Calculated properties

SiO2(101) (α-cristobalite, single SiOH: 4.9 nm⁻²), C atom (in C3H9NSi; bonded to 3 H and N; one of 2 alike) of the adsorbed product of the step O-SiMe2(NMe2)* + H → O-SiMe(NMe2)* + CH4 (earlier: SiMe2(NMe2)2 binds at O-H and loses NMe2 as HNMe2), adsorption density 0.61 nm⁻²; PBEsol ΔSCF on r²SCAN+rVV10 geometries (remark: not checked against measurements; the product may have lower forms); C 1s photoemission peak shift on the binding-energy scale, taking C coordinated to 3 H and one N in vapor-phase SiMe2(NMe2)2 as zero 0.19 eV